First-principles data

CaPd₃P in #129; DFT-r2SCAN; zz component of the Ca electric-field-gradient tensor in its principal axis system 0.28 ×10²¹ V/m²; EFG asymmetry parameter η at the Ca site 0.00; Ca quadrupolar coupling constant CQ (absolute value) 0.274 MHz; highest NQR transition frequency for Ca 0.059 MHz; zz component of the P electric-field-gradient tensor in its principal axis system -1.24 ×10²¹ V/m²; EFG asymmetry parameter η at the P site 0.00
CaGe(PO4)2 in C2/m; DFT-r2SCAN; zz component of the Ca electric-field-gradient tensor in its principal axis system -3.90 ×10²¹ V/m²; EFG asymmetry parameter η at the Ca site 0.72; Ca quadrupolar coupling constant CQ (absolute value) 3.84 MHz; highest NQR transition frequency for Ca 0.778 MHz; zz component of the Ge electric-field-gradient tensor in its principal axis system -5.04 ×10²¹ V/m²; EFG asymmetry parameter η at the Ge site 0.25